DFT results

A (001)-cut slab of InTe (~9 Å thick, outermost In replaced by Zn) was studied in RPBE, where its DOS near EF (about ±0.2 eV) equals 0.350 states/eV per atom. A (10-10)-cut slab of Nb2C (~8 Å thick, outermost Nb replaced by Mo) was studied in DFT-PBEsol, where its DOS near EF (about ±0.2 eV) equals 0.785 states/eV per atom. a Mo(111) slab (4.6 Å thick) was studied in DFT-PBE (remark: doubtful), where its DOS near EF (about ±0.2 eV) equals 0.694 states/eV per atom. A (010) film of NbV (about 14 Å thick ({110} on the underlying cubic axes), with Ti for the outermost V) was studied in DFT-PBEsol, where its DOS near EF (about ±0.2 eV) equals 1.546 states/eV per atom. Within DFT-r2SCAN, a sheet of ZrCl (space group R-3m) (1 layer) (remark: doubtful) is found to have a DOS near EF (about ±0.2 eV) of 0.210 states/eV per atom. Within WC, Co3Ga (space group P63/mmc) is found to have a DOS near EF (about ±0.2 eV) of 1.287 states/eV per atom, a spin polarization ratio near the Fermi energy of -77.27 % and a largest local spin magnetic moment μ_spin of 1.314 μ_B. Rh2P (space group Fm-3m) was studied in DFT-r2SCAN, where its DOS near EF (about ±0.2 eV) equals 0.298 states/eV per atom and its Fermi-surface average of vF equals 9.088 10⁵ m/s. Within DFT-PBE, CuZnS2 (space group No. 156) is found to have a DOS near EF (about ±0.2 eV) of 0.515 states/eV per atom and a Fermi-surface average of vF of 3.623 10⁵ m/s. A (001)-cut slab of RhCo2 (approximately 12 Å thick, {110} in cubic notation, with iron replacing the outermost cobalt) was studied in WC, where its DOS near EF (about ±0.2 eV) equals 1.585 states/eV per atom, its spin polarization ratio near the Fermi energy equals -36.15 % and its largest local spin magnetic moment μ_spin equals 2.878 μ_B. C54 TiSi2 (space group No. 70) was studied in vdW-DF-C09, where its DOS near EF (about ±0.2 eV) equals 0.359 states/eV per atom. Within DFT-PBE, a (101)-cut slab of Hf2Si (~10 Å thick, outermost Si replaced by Al) is found to have a DOS near EF (about ±0.2 eV) of 0.780 states/eV per atom. Within DFT-PBE, a Pd2Si(10-10) slab (space group No. 189) (5.7 Å thick) is found to have a DOS near EF (about ±0.2 eV) of 0.316 states/eV per atom. Within optB88-vdW, a SrNi2Ge2(101) slab (space group No. 139) (3.8 Å thick) is found to have a DOS near EF (about ±0.2 eV) of 0.650 states/eV per atom. Within revPBE, a (010)-cut slab of ZrSi (with a thickness of about 10 Å) (remark: doubtful) is found to have a DOS near EF (about ±0.2 eV) of 0.372 states/eV per atom. Within revPBE, a (001)-cut slab of CuNi3Sn2 (~13 Å thick ({001} of the parent tetragonal lattice)) is found to have a DOS near EF (about ±0.2 eV) of 0.753 states/eV per atom. a Mo2N(11-20) slab (space group No. 166) (4.4 Å thick) was studied in DFT-PBE, where its DOS near EF (about ±0.2 eV) equals 0.790 states/eV per atom. Within DFT-PBEsol, the (10-11) surface of Sn4As3 (space group R-3m) (3.5 Å film) (remark: doubtful) is found to have a DOS near EF (about ±0.2 eV) of 0.362 states/eV per atom. Within DFT-PBEsol, a TiW2(0001) slab (space group No. 164) (13.7 Å thick) is found to have a DOS near EF (about ±0.2 eV) of 0.984 states/eV per atom. The (100) surface of ScCu3 (space group I4/mmm) (3.9 Å film) was studied in DFT (LDA), where its DOS near EF (about ±0.2 eV) equals 0.754 states/eV per atom. Within DFT-PBE, a L10 PtZn(110) slab (6.1 Å thick) is found to have a DOS near EF (about ±0.2 eV) of 0.387 states/eV per atom. a CeNi2SiGe(100) slab (space group No. 107) (6.1 Å thick) was studied in DFT-r2SCAN (remark: doubtful), where its DOS near EF (about ±0.2 eV) equals 1.554 states/eV per atom. a SnPtTe4(110) slab (space group No. 74) (8.5 Å thick) was studied in DFT-PBEsol, where its DOS near EF (about ±0.2 eV) equals 0.284 states/eV per atom. Within DFT-PBEsol, Cu3Au-type AuAg3 is found to have a DOS near EF (about ±0.2 eV) of 0.261 states/eV per atom. a half-Heusler LuAuSn(110) slab (9.3 Å thick) was studied in DFT-PBE, where its DOS near EF (about ±0.2 eV) equals 0.389 states/eV per atom.